Simulation summary

## polar orthorhombic (Pca21) Hf0.5Zr0.5O2 with Y on 3.12% of the cation sites, Ga on 3.12% of the cation sites and compensating vacancies on 1.56% of the O sites, stress-free, one quasi-random Hf15Zr15YGaO63 cell
r²SCAN+rVV10 results
mass per unit volume: 8.054 g/cc
effective polar-mode frequency: 297 cm^-1

## gaseous Hf(NEt2)⁺, singlet, cation of: (diethylamido)hafnium
ωB97X-D3(BJ) results
d(Hf–N): 1.903 angstrom